Interstitial O in Li2ScIO6 (space group R3, No. 146) was studied in r2SCAN with HSE06 band edges, where its ZPL position for electron capture by a center of charge +1 equals 3.11 eV, its Franck–Condon relaxation energy on electron trapping by the +1 charge state equals 1.22 eV, its average phonon energy for electron capture in charge state +1 equals 81 meV, its S (Huang–Rhys, lower bound) for e⁻ capture at q = +1 equals 15.2, its classical CC-diagram barrier to nonradiative electron trapping by a defect of charge +1 equals 0.73 eV and its emission peak energy for radiative electron capture in charge state +1 equals 1.89 eV.
Within r2SCAN with HSE06 band edges, a Gd-on-Si substitution in β-Si3N4 is found to have a ZPL position for electron capture by a center of charge 0 of 4.50 eV, a Franck–Condon relaxation energy on electron trapping by the 0 charge state of 1.50 eV, an emission peak energy for radiative electron capture in charge state 0 of 3.00 eV and an emission bandwidth at room temperature for electron capture by a center of charge 0 of 0.83 eV.